Simulation summary

compound & symmetry & system & theory & remark & result & experiment \\
\hline
(001)-oriented orthorhombic TaFe₇C surface & Cmmm, orthorhombic & - & DFT-r2SCAN & - & surface energy 2.29 J/m2 & - \\
ScHfSi & Amm2 & - & DFT-r2SCAN & the magnetic order is undecided & largest atomic moment 0.14 μB; magnetisation 0.06 T; size of the spin polarisation at Fermi level 12 %; lead of parallel spins over the best other order 1 meV per magnetic atom & - \\
orthorhombic silicon(IV) oxide & Pbca, orthorhombic & - & DFT-r2SCAN & - & density 4.14 g/cm³; energy above competing phases 201 meV/atom; cohesive energy 6.27 eV/atom & SiO2 (cristobalite): cohesive energy 1845 kJ/mol; SiO2 (phase not stated): density 2.65 g/cm³ (crystalline) \\
BaZnO & P4/nmm & - & DFT-r2SCAN & - & formation energy -1.83 eV/atom & - \\
RbAu & Cmcm & - & DFT-HSE06 & - & computed band gap 0.29 eV & - \\
Fe2Pd3Ge3 & P63/mcm & - & DFT-r2SCAN & - & volume 14.1 Å³/atom & - \\
CrVO4 & Pmn21 & - & r2SCAN+U fit to orders, Monte Carlo & - & Curie temperature by the fit to orders 78 K & - \\
BiGaO2 & P-1 & - & r2SCAN+rVV10 & - & density 8.00 g/cm³; energy above competing phases 81 meV/atom; cohesive energy 4.37 eV/atom; states at Fermi level 0.00 per eV per atom & - \\
orthorhombic VWCu₂ & Ibam, orthorhombic & - & DFT-r2SCAN & - & formation energy -0.02 eV/atom & - \\
Co2NbMoS6 & P3m1 & - & r2SCAN+rVV10 & - & density 4.86 g/cm³; energy above competing phases 92 meV/atom; cohesive energy 4.93 eV/atom & - \\
hexagonal magnesium telluride & P6₃/mmc, hexagonal & - & an optimally tuned hybrid (PBE-based) & - & tuned share of exact exchange at short range 39.7 %; spread of the Wannier function that it's tuned on 2.96 Å² & - \\
trigonal CaMgBe₄P₄ & P3̄m1, trigonal & - & DFT-r2SCAN & - & formation energy -0.71 eV/atom & - \\
orthorhombic IrO(AsO₄) & P2₁2₁2₁, orthorhombic & - & r2SCAN+rVV10 & - & net magnetic moment 0.00 μB/atom & - \\
monoclinic Au₂RuTe₃ & C2/c, monoclinic & spin polarization neglected & r2SCAN+rVV10 & - & formation energy -0.16 eV/atom & - \\
orthorhombic K₃AlSb₂ & Ibam, orthorhombic & - & r2SCAN+rVV10 & - & volume 36.9 Å³/atom & - \\
hexagonal Ti₃HgC₂ & P6₃/mmc, hexagonal & - & DFT-r2SCAN & - & shear modulus 99.6 GPa; Young's modulus 248 GPa & - \\
rhombohedral Mg₃WO₆ & R3̄, rhombohedral & spin polarization neglected & DFT-r2SCAN & - & formation energy -2.77 eV/atom & - \\
rhombohedral Lu₂CuFeO₅ & R3m, rhombohedral & - & r2SCAN+U & - & density 7.67 g/cm³; energy above competing phases 40 meV/atom & - \\
hexagonal Mn₄Al₉ & P6₃/mmc, hexagonal & - & DFT-r2SCAN & the magnetic order is undecided & net magnetic moment 0.00 μB/atom & - \\
cubic Ca₆GaGeN₂ & Fm3̄m, cubic & - & DFT-PBEsol & - & largest atomic moment 0.56 μB; magnetisation 0.00 T; size of the spin polarisation at Fermi level 0.00 %; lead of parallel spins over the best other order -39 meV per magnetic atom & - \\
triclinic SrCuC & P1, triclinic & - & DFT-r2SCAN & the magnetic order is undecided & largest atomic moment 0.06 μB; magnetisation 0.01 T; size of the spin polarisation at Fermi level 1 % & - \\
O1-NiO2 & P-3m1 & - & r2SCAN+U+rVV10 & - & volume 9.6 Å³/atom & - \\
trigonal YNb₃C₃ & P3̄1m, trigonal & - & DFT-r2SCAN & - & density 6.95 g/cm³; energy above competing phases 64 meV/atom; cohesive energy 7.18 eV/atom; states at Fermi level 0.28 per eV per atom & - \\
(112̄3)-oriented hexagonal KMnP surface & P6₃/mmc, hexagonal & - & DFT-r2SCAN & - & surface energy 0.48 J/m2 & - \\
monoclinic Sc₃AlCrN₅ & Cm, monoclinic & - & DFT-r2SCAN & - & density 4.43 g/cm³; energy above competing phases 37 meV/atom; cohesive energy 6.09 eV/atom; states at Fermi level 0.05 per eV per atom & - \\
monoclinic Sr₂MgAlN₃ & Pc, monoclinic & - & DFT-r2SCAN & - & net magnetic moment 0.00 μB/atom & - \\
(001)-oriented orthorhombic LiB₂C₅N surface & Pnma, orthorhombic & - & DFT-r2SCAN & - & surface energy 0.06 J/m2 & - \\
trigonal Sr₃MgAs₆O₁₈I₂ & P3, trigonal & - & r2SCAN+rVV10 & - & formation energy -1.90 eV/atom & - \\
monoclinic In₂NbO₅ & C2/c, monoclinic & - & DFT-r2SCAN & - & net magnetic moment 0.00 μB/atom & - \\
trigonal PbGe₂O₆ & P3̄1m, trigonal & - & r2SCAN, of the electrons alone, at long wavelengths & - & refractive index 2.365; birefringence 0.108 & - \\
rhombohedral FeRhO₃ & R3m, rhombohedral & - & r2SCAN+U & - & volume 10.7 Å³/atom & - \\
hexagonal Nb₅ZnGa₃ & P6₃/mcm, hexagonal & spin polarization neglected & r2SCAN+rVV10 & - & volume 16.3 Å³/atom & - \\